DFT results

* amorphous multicomponent oxide with In, Ga and Zn cations in a mole ratio of 1:2:1, Ga atom (bonded to 5 O; to 4 O without the defect; 2.85 Å from the defect) at an O vacancy holding one H (charge +1; as H on metal; the missing O was bonded to 1 In and 2 Ga; nearest metals Ga at 1.9 Å, In at 2.0 Å, Ga at 2.9 Å, In at 3.1 Å and Zn at 3.3 Å): LAK on r2SCAN geometries (remark: such values missed their lab check; a learned potential made the glass; includes a lasting rearrangement of the glass) ⁷¹Ga quadrupolar coupling constant C_Q 19.6 MHz
* As–Re pair (neutral atoms, isolated), lowest electronic state found, spin-unrestricted: scalar-relativistic r2SCAN (remark: spin-contaminated, so the true ground state's may differ) N↑ − N↓ at 1.4 Å separation 0.00, N↑ − N↓ at 1.5 Å separation 0.00, N↑ − N↓ at 1.6 Å separation 0.00, N↑ − N↓ at 1.8 Å separation 0.00, N↑ − N↓ at 2.2 Å separation 2